First-principles data

Task: estimate the r2SCAN result for BaPdZn [#194].
Answer: plasma frequency ωp 4.15 eV, Fermi velocity vF (rms) 6.63 ×10⁵ m/s, electrical resistivity times electron MFP 20.0 ×10⁻¹⁶ Ω m², minimum plasma frequency 3.42 eV, ħω_p (max) 4.47 eV and best-axis ρλ 17.8 ×10⁻¹⁶ Ω m²

Task: estimate the r2SCAN+rVV10 result for SrY4Se5 [C2/m].
Answer: plasma frequency ωp 3.66 eV, Fermi velocity vF (rms) 5.65 ×10⁵ m/s, electrical resistivity times electron MFP 22.1 ×10⁻¹⁶ Ω m², minimum plasma frequency 2.62 eV, ħω_p (max) 4.60 eV and best-axis ρλ 15.7 ×10⁻¹⁶ Ω m²

Q: What does r2SCAN give for GdScSi [I4/mmm]?
A: The plasma frequency ωp is 2.31 eV, the Fermi velocity vF (rms) is 3.25 ×10⁵ m/s, the electrical resistivity times electron MFP is 32.2 ×10⁻¹⁶ Ω m², the minimum plasma frequency is 1.58 eV, the ħω_p (max) is 2.60 eV and the best-axis ρλ is 25.6 ×10⁻¹⁶ Ω m².

Q: What does r2SCAN give for AuLa2Mg4Pd [#38]?
A: The plasma frequency ωp is 3.17 eV, the Fermi velocity vF (rms) is 4.39 ×10⁵ m/s, the electrical resistivity times electron MFP is 22.9 ×10⁻¹⁶ Ω m², the minimum plasma frequency is 2.67 eV, the ħω_p (max) is 3.98 eV and the best-axis ρλ is 15.3 ×10⁻¹⁶ Ω m².

Task: estimate the r2SCAN result for AuSr [#63].
Answer: plasma frequency ωp 4.45 eV, Fermi velocity vF (rms) 5.85 ×10⁵ m/s, electrical resistivity times electron MFP 16.3 ×10⁻¹⁶ Ω m², minimum plasma frequency 3.77 eV, ħω_p (max) 5.41 eV and best-axis ρλ 12.0 ×10⁻¹⁶ Ω m²

Task: estimate the r2SCAN result for Cu2Mg3Rh [#164].
Answer: plasma frequency ωp 6.76 eV, Fermi velocity vF (rms) 8.36 ×10⁵ m/s, electrical resistivity times electron MFP 9.18 ×10⁻¹⁶ Ω m², minimum plasma frequency 6.75 eV, ħω_p (max) 6.79 eV and best-axis ρλ 9.17 ×10⁻¹⁶ Ω m²

Q: What does r2SCAN give for In5LaSc4 [#123]?
A: The plasma frequency ωp is 2.83 eV, the Fermi velocity vF (rms) is 3.67 ×10⁵ m/s, the electrical resistivity times electron MFP is 26.9 ×10⁻¹⁶ Ω m², the minimum plasma frequency is 1.83 eV, the ħω_p (max) is 3.22 eV and the best-axis ρλ is 20.4 ×10⁻¹⁶ Ω m².

Task: estimate the r2SCAN result for B2RuTb [#62].
Answer: plasma frequency ωp 2.27 eV, Fermi velocity vF (rms) 1.91 ×10⁵ m/s, electrical resistivity times electron MFP 20.4 ×10⁻¹⁶ Ω m², minimum plasma frequency 2.17 eV, ħω_p (max) 2.35 eV and best-axis ρλ 19.4 ×10⁻¹⁶ Ω m²